DFT results

Task: estimate the r²SCAN result for CaTi2O5 [No. 59] (at 300 K).
Answer: lattice thermal conductivity along the a axis 8.7 W/(m K), LTC along the b-axis 4.9 W/(m K) and κph ∥ c 4.4 W/(m K)

Q: What does r²SCAN give for strontium pyrovanadate [No. 12]?
A: The ΔEf is -3.0 eV per atom.

Task: estimate the r2SCAN+rVV10 and r2SCAN result for HgCdTe2 [Cm] (remark: signs depend on the cell's orientation).
Answer: piezoelectric stress coefficient e11 0.09 C/m2, piezoelectric stress coefficient e12 -0.04 C/m2, piezoelectric stress coefficient e13 -0.04 C/m2, piezoelectric stress coefficient e15 0.04 C/m2, piezoelectric stress coefficient e24 -0.09 C/m2 and piezoelectric stress coefficient e26 -0.04 C/m2

Task: estimate the r2SCAN+U+rVV10 and HSE06 result for MnTa2S6 [No. 2].
Answer: ε_inf 8.28, ionic dielectric constant 31.8, n 2.88, double refraction 1.168, R (below Eg) 0.234 and electronic part of the polarisability (αel) 32.6 Å³ per formula unit

Q: What does r²SCAN give for BaSn(AsO4)2 [No. 12]?
A: The computed direct gap Eg,dir with spin-orbit coupling included is 3.76 eV.

Task: estimate the HSE06+SOC result for hole transport in La2NCl3 [No. 72].
Answer: thermopower S with 1e+18 carriers/cm³ at room temperature 614 μV K⁻¹, thermopower S with 1e+19 carriers/cm³ at room temperature 419 μV K⁻¹, thermopower S with 1e+20 carriers/cm³ at room temperature 241 μV K⁻¹ and thermopower S with 1e+21 carriers/cm³ at room temperature 118 μV K⁻¹

Q: What does r²SCAN give for MnIr3 [Pm-3m]?
A: The mean linear CTE at room temperature is 8.4 ×10⁻⁶ K⁻¹, the average linear thermal expansion coefficient between 300 and 1000 K is 8.8 ×10⁻⁶ K⁻¹, the full-QHA average linear expansion coefficient α at room temperature is 8.9 ×10⁻⁶ K⁻¹, the electronic part of the thermal expansion is 0.1 ×10⁻⁶ K⁻¹, the Grüneisen parameter γ at room temperature is 2.43 and the thermal pressure coefficient γV at room temperature is 7.1 MPa/K.

Task: estimate the r²SCAN result for orthorhombic potassium cyanide [No. 59].
Answer: static k value 4
When KCN (Fm-3m) is measured, the static permittivity is 6.15 (298 K, at 2 MHz).

Task: estimate the r²SCAN result for Sr3Al2N4 [No. 52] (at 300 K).
Answer: lattice thermal conductivity along the a axis 2.8 W/(m K), LTC along the b-axis 5.8 W/(m K) and κph ∥ c 2.6 W/(m K)

Task: estimate the r²SCAN result for La5Ru3Al2 [I213].
Answer: Drude plasma energy 2.1 eV, Fermi velocity vF (rms) 0.26 ×10⁶ m/s, DOS at EF summed over both spin channels 0.61 per eV per atom, dimensionless electron–phonon coupling (EPC) strength λ 0.66, electron–phonon transport coupling constant λtr 0.67 and energy below which phonons contribute 50% of the transport coupling constant λtr 8.8 meV

Task: estimate the r²SCAN result for IrSiS [No. 14] (at 300 K).
Answer: intragranular κ_lat along the a axis (grain size 100 nm) 9.1 W/(m K), b-axis κph within one 100 nm crystallite 13 W/(m K) and c-axis lattice thermal conductivity of a single 100 nm grain 11 W/(m K)

Q: What does r2SCAN+U give for Na2Co(SeO4)2·2H2O [No. 2]?
A: The rms atomic displacement of sodium per Cartesian direction at 0 K is 0.074 Å, the rms atomic displacement of cobalt per Cartesian direction at 0 K is 0.044 Å, the rms atomic displacement of hydrogen per Cartesian direction at 0 K is 0.133 Å, the rms atomic displacement of selenium per Cartesian direction at 0 K is 0.038 Å and the rms atomic displacement of oxygen per Cartesian direction at 0 K is 0.065 Å.